Task: estimate the PET-OMat-S (machine-learned potential) result for ZrNbAl4 intermetallic (space group F-43m, No. 216).
Answer: E_f -0.42 eV atom⁻¹

Task: estimate the HSE06 hybrid DFT result for YHfNO2 (space group I212121, No. 24) (on the lattice of ScHfNO2).
Answer: mean distance to the closest neighbouring atom 2.075 angstrom and ⟨d_NN⟩ (Y site, 5-fold coordination) 2.270 angstrom

Q: What does vdW-DF3-opt2 give for YAsV2O8 (space group I-4m2, No. 119)?
A: The CBM effective mass is 1.51 m_e.

Q: What does rVV10+SOC give for Ni5Cu intermetallic (space group P4/mmm, No. 123) (on the lattice of Ni5Ag)?
A: The net magnetization is 0.47 μB/atom.

Q: What does DFT (PBEsol) give for the rubidium barium cadmium oxide Rb2BaCd2O4 (space group C2/m, No. 12) (on the lattice of Cs2BaCd2O4) (remark: without LO-TO splitting)?
A: The top zone-centre optical mode is 471 cm⁻¹.

Task: estimate the HSE06 hybrid DFT result for Hg3SeTe2 (space group C2, No. 5).
Answer: calculated E_g 1.51 eV

Task: estimate the DFT (PBEsol) result for the barium copper sulfide BaCu2S2 (space group I41/amd, No. 141) (-3% biaxial strain in the (001) plane).
Answer: calculated E_g 1.29 eV
As measured, unstrained BaCu2S2 (α, Pnma) has a band gap of 2.3 eV.

Task: estimate the HSE06 hybrid DFT result for Ga4NAs3 (space group Pmm2, No. 25).
Answer: average volume per atom 19.5 Å^3/atom

Task: estimate the rVV10 result for AgZn2BO4 (space group I-42m, No. 121).
Answer: CBM effective mass 0.27 m_e

Q: What does HSE06+D3(BJ) give for the zirconium titanium telluride ZrTiTe4 (space group P2/m, No. 10) (+1.2% biaxial strain in the (100) plane)?
A: The average DOS within approximately ±0.2 eV of the Fermi level is 0.246 states/eV per atom, the strain energy per atom is 2.751 meV atom⁻¹ and the average in-plane stress (tensile positive) is 1.337 GPa.

Q: What does MS1 give for Lu2HfZrN2O4 (space group C2, No. 5)?
A: The calculated E_g is 2.81 eV.

Q: What does PET-OMat-S (machine-learned potential) give for Ba2SrCa7Cd2 intermetallic (space group I4mm, No. 107)?
A: The E_f is -0.10 eV atom⁻¹.